DFT results

aqueous Si-N acid hydrolysis of Si(NH<sub>2</sub>)(OH)<sub>2</sub>-N(SiH<sub>3</sub>)<sub>2</sub> (SiN cluster model) with H<sub>3</sub>O⁺, 3 further explicit waters, etchant at 1 mol/L, associative path
functional: LC-ωPBE-D3(BJ)/SMD//B3LYP-D4
remark: this method missed its lab check; in ωB97M-V/SMD it lies below a neighboring minimum, so is no barrier from that side
Gibbs free energy of the second transition state (H transfer) relative to the separated reactants at 25 °C: 1.7 kJ mol⁻¹

the aqueous cleavage of the Si-O bond of Si(OSiH3)2Cl-OSiH3 (a cluster model of SiO2) by HF2⁻, 3 further explicit waters, etchant at 1 mol/L, associative path
functional: LC-ωPBE-D3(BJ)/SMD//B3LYP-D4
remark: this method missed its lab check; in ωB97M-V/SMD it lies below a neighboring minimum, so is no barrier from that side
Gibbs free energy of the second transition state (H transfer) relative to the separated reactants at 25 °C: 34.1 kJ mol⁻¹

hydrolytic cleavage by liquid water of the Si–O bond in Si(NH<sub>2</sub>)<sub>3</sub>-OSiH<sub>3</sub> (a molecular model of SiO_xN_y), 3 further explicit waters, in pure water, associative path
functional: ωB97M-V/C-PCM//B3LYP-D4
remark: this method missed its lab check; in ωB97M-V/SMD it lies below a neighboring minimum, so is no barrier from that side
ΔG(TS2, 2 H transfers) vs. separated reactants at 25 °C: 74.2 kJ mol⁻¹

H<sub>3</sub>O⁺-assisted hydrolytic P–F bond scission in aqueous [PH(O)<sub>2</sub>–F]⁻, 3 further explicit waters, etchant at 1 mol/L, associative path
functional: ωB97M-V/C-PCM//B3LYP-D4
remark: this method missed its lab check; in ωB97M-V/SMD it lies below a neighboring minimum, so is no barrier from that side; probably too high, as the hydronium must stay beside the bond
Gibbs free energy of the second transition state (H transfer) relative to the separated reactants at 25 °C: 55.8 kJ mol⁻¹

oxidation of the germanium model compound GeH<sub>2</sub>F–GeH<sub>3</sub> at its Ge–Ge bond with AcOOH in water, 3 further explicit waters, etchant at 1 mol/L, multistep oxidation
functional: ωB97M-V/SMD//B3LYP-D4
remark: this method missed its lab check; probably too high, as this functional overestimates saddles with a long O-O bond
Gibbs free energy of TS2 (Ge–O bond formation, Ge–Ge and O–O bond cleavage, 2 H transfers) relative to the separated reactants at 25 °C: 127.5 kJ mol⁻¹

scission of the Si-N bond of SiF<sub>3</sub>-NH<sub>2</sub> (a Si3N4 model cluster) by OH⁻ in aqueous solution, 3 further explicit waters, etchant at 1 mol/L, associative path
functional: r2SCAN-D4/SMD//B3LYP-D4
remark: this method missed its lab check; in ωB97M-V/SMD it lies below a neighboring minimum, so is no barrier from that side
ΔG(TS2, 2 H transfers) vs. separated reactants at 25 °C: -1.6 kJ mol⁻¹
ΔG‡ of TS4 (H transfer) measured from the separated reactants at 25 °C: -55.8 kJ mol⁻¹

Si-O bond-breaking step in the wet etch of Si(CH<sub>3</sub>)(OH)<sub>2</sub>-OSiH<sub>3</sub> (low-k organosilicate glass cluster model) by aqueous HF with H<sub>3</sub>PO<sub>4</sub>, 3 further explicit waters, etchant at 1 mol/L, its parts already together, associative path
functional: PBE0-D3(BJ)/SMD//B3LYP-D4
remark: this method missed its lab check; in ωB97M-V/SMD it lies below a neighboring minimum, so is no barrier from that side
Gibbs free energy of the second transition state (H transfer) relative to the separated reactants at 25 °C: 53.1 kJ mol⁻¹
ΔG(TS3, Si–O cleavage) vs. separated reactants at 25 °C: 58.6 kJ mol⁻¹

Si nitride Si-N bond cleavage by F⁻ (Si(NHSiH<sub>3</sub>)(OH)<sub>2</sub>-NHSiH<sub>3</sub> cluster, water as solvent), 3 further explicit waters, etchant at 1 mol/L, associative path
functional: ωB97M-V/SMD//B3LYP-D4
remark: this method missed its lab check; in ωB97M-V/SMD it lies below a neighboring minimum, so is no barrier from that side
Gibbs free energy of the second transition state (H transfer) relative to the separated reactants at 25 °C: 57.9 kJ mol⁻¹

F⁻ attack on a B(OH)<sub>2</sub>-NHSiH<sub>3</sub> cluster representing SiBN with B–N bond rupture in aqueous medium, 3 further explicit waters, etchant at 1 mol/L, associative path
functional: r2SCAN-D4/SMD//B3LYP-D4
remark: this method missed its lab check; in ωB97M-V/SMD it lies below a neighboring minimum, so is no barrier from that side
Gibbs free energy of the second transition state (H transfer) relative to the separated reactants at 25 °C: 51.7 kJ mol⁻¹

Si–O bond cleavage in Si(OH)F<sub>2</sub>-OH via acid hydrolysis with H<sub>3</sub>O⁺ in water, 3 further explicit waters, etchant at 1 mol/L, associative path
functional: LC-ωPBE-D3(BJ)/SMD//B3LYP-D4
remark: this method missed its lab check; in ωB97M-V/SMD it lies below a neighboring minimum, so is no barrier from that side; probably too high, as the hydronium must stay beside the bond
Gibbs free energy of the second transition state (H transfer) relative to the separated reactants at 25 °C: 53.0 kJ mol⁻¹
Gibbs free energy change at 25 °C from the isolated reactants to the third transition state (transfer of hydrogen): 53.2 kJ mol⁻¹

H<sub>3</sub>O⁺-assisted hydrolysis of Si(OSiH<sub>3</sub>)(OH)<sub>2</sub>–CH<sub>3</sub> (a cluster mimicking low-k organosilica) at the Si–C bond in water, 3 further explicit waters, etchant at 1 mol/L, dissociative path
functional: ωB97M-V/C-PCM//B3LYP-D4
remark: this method missed its lab check; no saddle was found, so a constrained structure stands in for it; in ωB97M-V/SMD it lies below a neighboring minimum, so is no barrier from that side; probably too high, as the hydronium must stay beside the bond
Gibbs free energy of TS2 (Si–O bond formation with H transfer) relative to the separated reactants at 25 °C: 147.4 kJ mol⁻¹

cleavage of the B–O bond of [B(OH)F<sub>2</sub>-OSiH<sub>3</sub>]⁻ (a cluster model for borosilicate glass) by HF<sub>2</sub>⁻ in water, 3 further explicit waters, etchant at 1 mol/L, dissociative path
functional: ωB97M-V/SMD//B3LYP-D4
remark: this method missed its lab check; no saddle was found, so a constrained structure stands in for it; continuum solvation is poor at so high a charge
ΔG of TS2 vs. separated reactants (B–F formation, 25 °C): 86.4 kJ mol⁻¹

Ge–H bond scission by HF<sub>2</sub>⁻(aq) in the Ge(GeH<sub>3</sub>)F<sub>2</sub>-H cluster model of germanium, 3 further explicit waters, etchant at 1 mol/L, associative path
functional: ωB97M-V/SMD//B3LYP-D4
remark: this method missed its lab check; in ωB97M-V/SMD it lies below a neighboring minimum, so is no barrier from that side
Gibbs free energy change from the free reactants to the second transition state (formation of the Ge–F bond and 2 hydrogen transfers) at 25 °C: 58.1 kJ mol⁻¹

Si-O bond breaking by HF<sub>2</sub>⁻ (aqueous, SiO_xN_y cluster model Si(NHSiH<sub>3</sub>)(OSiH<sub>3</sub>)(OH)-OSiH<sub>3</sub>), 3 further explicit waters, etchant at 1 mol/L, associative path
functional: ωB97M-V/SMD//B3LYP-D4
remark: this method missed its lab check; in ωB97M-V/SMD it lies below a neighboring minimum, so is no barrier from that side; the vibrations don't confirm a saddle
Gibbs free energy of the second transition state (H transfer) relative to the separated reactants at 25 °C: 27.5 kJ mol⁻¹

the aqueous cleavage of the Ge-H bond of GeH3-H by OH⁻, 3 further explicit waters, etchant at 1 mol/L, associative path
functional: ωB97M-V/SMD//B3LYP-D4
remark: this method missed its lab check; no saddle was found, so a constrained structure stands in for it
free energy of the second transition state (Ge–H bond breaking) relative to the isolated reactants at 25 °C: 117.3 kJ mol⁻¹

oxidation of the Ge–Si bond in the SiGe cluster model GeH(SiH<sub>3</sub>)<sub>2</sub>-SiH<sub>3</sub> by HO<sub>2</sub>⁻ in water, 3 further explicit waters, etchant at 1 mol/L, multistep oxidation
functional: ωB97M-V/C-PCM//B3LYP-D4
remark: this method missed its lab check; no saddle was found, so a constrained structure stands in for it
free energy of the second transition state (Ge–Si bond breaking) relative to the isolated reactants at 25 °C: 1.0 kJ mol⁻¹

aqueous cleavage of the Si-Si bond of SiH(OSiH3)2-SiH3 (a cluster model of silicon's native oxide) by F⁻, 3 further explicit waters, etchant at 1 mol/L, associative path
functional: r2SCAN-D4/SMD//B3LYP-D4
remark: this method missed its lab check; no saddle was found, so a constrained structure stands in for it
Gibbs free energy ΔG at 25 °C of the second transition state, in which the Si–Si bond breaks, referenced to infinitely separated reactants: 55.6 kJ mol⁻¹

F⁻ attack on a SiH(OH)<sub>2</sub>-GeH<sub>3</sub> cluster representing SiGe with Si–Ge bond rupture in aqueous medium, 3 further explicit waters, etchant at 1 mol/L, associative path
functional: LC-ωPBE-D3(BJ)/SMD//B3LYP-D4
remark: this method missed its lab check; in ωB97M-V/SMD it lies below a neighboring minimum, so is no barrier from that side
free energy of the second transition state (Si–Ge bond breaking) relative to the isolated reactants at 25 °C: 51.0 kJ mol⁻¹

the aqueous cleavage of the Si-Si bond of SiH(GeH3)2-SiH3 (a cluster model of SiGe) by HF2⁻, 3 further explicit waters, etchant at 1 mol/L, associative path
functional: PBE0-D3(BJ)/SMD//B3LYP-D4
remark: this method missed its lab check; no saddle was found, so a constrained structure stands in for it
Gibbs free energy ΔG at 25 °C of the second transition state, in which the Si–Si bond breaks, referenced to infinitely separated reactants: 126.5 kJ mol⁻¹

rupture of the Si–O linkage of Si(OH)<sub>3</sub>-OSiH<sub>3</sub> (a molecular model of SiO<sub>2</sub>) on attack by HF together with CH3COOH in water, 3 further explicit waters, etchant at 1 mol/L, its parts already together, associative path
functional: PBE0-D3(BJ)/SMD//B3LYP-D4
remark: this method missed its lab check; in ωB97M-V/SMD it lies below a neighboring minimum, so is no barrier from that side
Gibbs free energy of the second transition state (H transfer) relative to the separated reactants at 25 °C: 29.0 kJ mol⁻¹
TS4 Gibbs energy ΔG referenced to the separate reactants at 25 °C (Si–O bond rupture): 47.1 kJ mol⁻¹

H<sub>3</sub>O⁺-assisted cleavage of the Si–N bond by HF in water for the Si(NH<sub>2</sub>)<sub>3</sub>-NHBH<sub>2</sub> cluster model of SiBN, 3 further explicit waters, etchant at 1 mol/L, its parts already together, associative path
functional: LC-ωPBE-D3(BJ)/SMD//B3LYP-D4
remark: this method missed its lab check; in ωB97M-V/SMD it lies below a neighboring minimum, so is no barrier from that side
Gibbs free energy of the second transition state (H transfer) relative to the separated reactants at 25 °C: -55.7 kJ mol⁻¹

Si-O bond-breaking step in the wet etch of Si(OSiH<sub>3</sub>)<sub>2</sub>(CH<sub>3</sub>)-OSiH<sub>3</sub> (low-k organosilicate glass cluster model) by aqueous HF with HCl, 3 further explicit waters, etchant at 1 mol/L, its parts already together, associative path
functional: ωB97M-V/SMD//B3LYP-D4
remark: this method missed its lab check; in ωB97M-V/SMD it lies below a neighboring minimum, so is no barrier from that side
free energy of the second transition state (Si–O bond breaking) relative to the isolated reactants at 25 °C: 50.3 kJ mol⁻¹

H<sub>3</sub>PO<sub>4</sub>-assisted water attack on BF<sub>2</sub>–OSi(OH)<sub>3</sub> with B–O bond rupture in the aqueous phase (molecular model of borosilicate glass), 3 further explicit waters, etchant at 1 mol/L, associative path
functional: PBE0-D3(BJ)/SMD//B3LYP-D4
remark: this method missed its lab check; in ωB97M-V/SMD it lies below a neighboring minimum, so is no barrier from that side
ΔG(TS2, 2 H transfers) vs. separated reactants at 25 °C: -23.2 kJ mol⁻¹

aqueous cleavage of the Si-O bond of Si(OH)2-O in the ring Si(OH)2O(Si(OH)2O)3 (a cluster model of SiO2) by HF with H3O⁺, 3 further explicit waters, etchant at 1 mol/L, its parts already together, associative path
functional: PBE0-D3(BJ)/SMD//B3LYP-D4
remark: this method missed its lab check; in ωB97M-V/SMD it lies below a neighboring minimum, so is no barrier from that side
Gibbs free energy of the second transition state (H transfer) relative to the separated reactants at 25 °C: 27.3 kJ mol⁻¹
TS4 Gibbs energy ΔG referenced to the separate reactants at 25 °C (Si–O bond rupture): 35.6 kJ mol⁻¹

aqueous-phase peracetic acid oxidation of the Ge-Si bond in a Ge(SiH<sub>3</sub>)F<sub>2</sub>-SiH<sub>3</sub> cluster representing SiGe, 3 further explicit waters, etchant at 1 mol/L, multistep oxidation
functional: ωB97M-V/SMD//B3LYP-D4
remark: this method missed its lab check; no saddle was found, so a constrained structure stands in for it
free energy of the second transition state (Ge–Si bond breaking) relative to the isolated reactants at 25 °C: 52.7 kJ mol⁻¹

the aqueous cleavage of the Si-Ge bond of SiH(GeH3)2-GeH3 (a cluster model of SiGe) by OH⁻, 3 further explicit waters, etchant at 1 mol/L, associative path
functional: r2SCAN-D4/SMD//B3LYP-D4
remark: this method missed its lab check; no saddle was found, so a constrained structure stands in for it
free energy of the second transition state (Si–Ge bond breaking) relative to the isolated reactants at 25 °C: 50.9 kJ mol⁻¹

the aqueous cleavage of the Si-O bond of Si(OH)2F-OH by HF, 3 further explicit waters, etchant at 1 mol/L, associative path
functional: DLPNO-CCSD(T)/CBS//B3LYP-D4 plus ωB97M-V/SMD solvation
remark: this method missed its lab check; in ωB97M-V/SMD it lies below a neighboring minimum, so is no barrier from that side
Gibbs free energy of the second transition state (H transfer) relative to the separated reactants at 25 °C: 25.2 kJ mol⁻¹

H<sub>2</sub>PO<sub>4</sub>⁻-promoted Si–O bond hydrolysis of the SiO<sub>2</sub> cluster model Si(OSiH<sub>3</sub>)F<sub>2</sub>-OSiH<sub>3</sub> in water, 3 further explicit waters, etchant at 1 mol/L, associative path
functional: ωB97M-V/SMD//B3LYP-D4
remark: this method missed its lab check; in ωB97M-V/SMD it lies below a neighboring minimum, so is no barrier from that side
Gibbs free energy of the second transition state (H transfer) relative to the separated reactants at 25 °C: 19.5 kJ mol⁻¹
Gibbs free energy change at 25 °C from the isolated reactants to the third transition state (transfer of hydrogen): 31.1 kJ mol⁻¹

aqueous cleavage of the Si-Si bond of SiF-Si at a corner of a ten-atom cage cut from silicon and capped with H, as on a (111) face (a cluster model of silicon) by HF, 3 further explicit waters, etchant at 1 mol/L, associative path
functional: ωB97M-V/C-PCM//B3LYP-D4
remark: this method missed its lab check; no saddle was found, so a constrained structure stands in for it
Gibbs free energy ΔG at 25 °C of the second transition state, in which the Si–Si bond breaks, referenced to infinitely separated reactants: 106.5 kJ mol⁻¹

aqueous-phase scission of the silicon–nitrogen bond in Si(CH<sub>3</sub>)<sub>2</sub>(NH<sub>2</sub>)-NHSiH<sub>3</sub> (a molecular model for SiCN) by the HF<sub>2</sub>⁻ ion, 3 further explicit waters, etchant at 1 mol/L, associative path
functional: LC-ωPBE-D3(BJ)/SMD//B3LYP-D4
remark: this method missed its lab check; in ωB97M-V/SMD it lies below a neighboring minimum, so is no barrier from that side
ΔG(TS2, 2 H transfers) vs. separated reactants at 25 °C: 62.1 kJ mol⁻¹
Gibbs free energy of TS3 (Si-N bond cleavage and H transfer) relative to the separated reactants at 25 °C: 59.4 kJ mol⁻¹

neutral aqueous hydrolysis of SiH(GeH<sub>3</sub>)(OH)–GeH<sub>3</sub> (a cluster mimicking SiGe) at the Si–Ge bond, 3 further explicit waters, in pure water, direct path with no adduct
functional: r2SCAN-D4/SMD//B3LYP-D4
remark: this method missed its lab check; in ωB97M-V/SMD it lies below a neighboring minimum, so is no barrier from that side
Gibbs free energy of the second transition state (H transfer) relative to the separated reactants at 25 °C: 47.0 kJ mol⁻¹

reaction Si(SiH<sub>3</sub>)<sub>2</sub>(OH)-SiH<sub>3</sub> + HF<sub>2</sub>⁻ (Si-Si cleavage, aqueous, Si cluster model), 4 further explicit waters, etchant at 1 mol/L, associative path
functional: LC-ωPBE-D3(BJ)/SMD//B3LYP-D4
remark: this method missed its lab check; no saddle was found, so a constrained structure stands in for it
Gibbs free energy ΔG at 25 °C of the second transition state, in which the Si–Si bond breaks, referenced to infinitely separated reactants: 91.4 kJ mol⁻¹